Calculated properties

ordered Hf0.25Ti0.75Si in Pm, #6, Pm order with 40% unlike pairs | DFT (PBE) | electronic density of states near the Fermi level (within about 0.4 eV): 0.402 states/eV per atom | ΔE relative to the P21/m configuration: 0.030 meV/atom
Ta2NbGe6 in C222, #21 | DFT-LDA | formation energy: -0.36 eV atom⁻¹
FeCoPt in C2/m, #12 | MACE-MPA-0 (machine-learned potential) | K0: 201 GPa
ordered Hf0.5Zr0.5O2 in P-4m2, #115, +1.5% biaxial strain in the (001) plane | SevenNet-0+D3(BJ) (machine-learned potential) | atomic volume: 11.5 Å³ per atom
ordered GeS0.5Se0.5 in P21/c, #14 | DFT (PBEsol) (remark: doubtful: it includes the strain energy of another functional's geometry) | ΔE relative to the Pm configuration: -1.026 meV/atom
ScNbO4 in P-4m2 | DFT (PBEsol) | theoretical density: 5.360 g/cm^3 | ⟨dNN⟩: 2.006 Å | lattice parameter a: 3.482 Å | cell parameter along the c axis: 5.159 Å | Sc-site bond length averaged over the 8 nearest neighbours: 2.225 Å
Ge4S2SeTe in Pm, #6 | optB88-vdW | formation energy: -0.32 eV atom⁻¹
RuIrO4 in Cmmm, -2.25% biaxial strain in the (100) plane | DFT (PBEsol) | atomic volume: 10.1 Å³ per atom